Computed values

Formula & Case & Theory & Remark & Result \\
\hline
decomposition of SiHCl$_{3}$* to SiCl$_{3}$* + H* over silicon-terminated NiSi$_{2}$(111) with preadsorbed nickel (15.6 atoms/nm²) & slab area 1.15 × 10⁻¹⁴ cm² per cell & harmonic transition-state theory on RPBE//rev-vdW-DF2 & only an estimate, as no saddle converged; may be too fast, as any rise to the separated fragments isn't counted; a reactant or product has no intact minimum & log10 of the backward rate constant in s⁻¹ (300 °C, per site at unit coverages) 11.9 \\
Br atom transfer from adsorbed SiBr$_{3}$CH$_{3}$ to the Si-terminated Mo$_{5}$Si$_{3}$(110) surface, leaving SiBr$_{2}$CH$_{3}$* & - & harmonic transition-state theory on r²SCAN+rVV10//rev-vdW-DF2 & the same calculation in rev-vdW-DF2 missed its lab check on barriers; DFT didn't follow the whole path & log10 of the backward rate constant in s⁻¹ (300 °C, per site at unit coverages) -5.5; log10 of the reaction probability per collision from the gas (300 °C) -4.5 \\
reaction Al(MeCp)I* → Al(MeCp)* + I* on Al-terminated D023-ZrAl3(110) & - & harmonic transition-state theory on rev-vdW-DF2 & this method missed its lab check on barriers; no saddle was found on the path & log10 of the backward rate constant in s⁻¹ (300 °C, per site at unit coverages) 11.8 \\
SiH$_{3}$Cl* dissociation to SiH$_{3}$* + Cl* on the Ru/Si termination of CsCl-type RuSi(110), Cl-precovered at 7.2 nm⁻² & slab area 0.97 × 10⁻¹⁴ cm² per cell & harmonic transition-state theory on r²SCAN+rVV10//rev-vdW-DF2 & the same calculation in rev-vdW-DF2 missed its lab check on clean surfaces' barriers; the saddle has no imaginary mode on a rigid slab; the surface itself rearranges; the layer rearranges into a higher form than its reference, and a lower one may exist & log10 of the backward rate constant in s⁻¹ (300 °C, per site at unit coverages) 6.5; log10 of the reaction probability per collision from the gas (300 °C, if the layer doesn't block it) -6.3 \\